Simulation summary

According to LAK ΔSCF on r2SCAN geometries, a Zn atom (neighbours O at 2.02, 2.05, 2.06, 2.07 and 2.10 Å; nearest metal Zn at 2.78 Å) in a-InGaZnO4 (cooling rate 3 K/ps) (quenched, defect-free, sample ID 3) (remark: not checked against measurements; a learned potential made the glass) has a core-level Zn 2p binding-energy shift (relative to its element's mean in the defect-free film) of -0.18 eV.